Crystal; Symmetry; Functional; Net moment [μB/atom]
monoclinic cerium yttrium lutetium oxide (Ce2YLuO6); No. 6; DFT (PBE); 0.20